C13H12N2O2 [P-1] ((001) in-plane biaxial strain of +1.6%) was studied in rVV10, where its theoretical lowest direct band-gap energy E_dir equals 2.223 eV.
ytterbium silver mercury germanide (Yb3Ag2HgGe3) [Ima2] was studied in MS-PBEl (remark: doubtful: it includes the strain energy of another functional's geometry), where its heat of formation equals -0.59 eV per atom.
Within DFT-PBEsol, magnesium cadmium zinc sulfide (MgCd3Zn2S6) [P3m1] is found to have a mean atomic volume of 22.5 Å³ per atom.
Within DFT-r2SCAN, TiMoCo intermetallic [Imm2] (lattice fixed to that of WMoCo) is found to have a transverse wave speed c_T in a polycrystalline solid of 2.645 km s⁻¹ and an elastic Debye temperature θ_D of 367.8 K.
CoIrGe2Si2 [R-3m] was studied in DFT-PBEsol, where its density of electronic states g(E) within roughly 0.2 eV on either side of the Fermi level equals 0.365 states/eV per atom.
lead tin sulfide (PbSn2S3) [Immm] was studied in SevenNet-0 (machine-learned potential), where its mean atomic volume equals 25.7 Å³ per atom.
Within GFN1-xTB (tight binding), aluminum gallium arsenide (Al4GaAs5) [I-4] is found to have an elastic Debye temperature θ_D of 309.7 K.
Sc4PtAu2Ga intermetallic [R-3m] was studied in DFT-PBEsol, where its frequency of the lowest Γ-point optical mode (negative values denote imaginary frequencies) equals 30.94 cm⁻¹.
Within DFT-HSE06, palladium gold telluride (Pd2AuTe6) [P-31m] is found to have a density of electronic states g(E) within roughly 0.2 eV on either side of the Fermi level of 0.448 states/eV per atom.
BrI [Cmcm] (-1% biaxial strain in the (001) plane) was studied in DFT (LDA), where its theoretical lowest direct band-gap energy E_dir equals 1.451 eV.
Within DFT-r2SCAN, GaAl3Au2Rh4Mn2Ti4 [Fmm2] is found to have a d_max from Al to its first coordination shell of 3.347 Å.
magnesium aluminum gallium oxide (Mg4AlGaO7) [P63/mmc] was studied in MGGAC, where its theoretical bandgap energy equals 3.95 eV.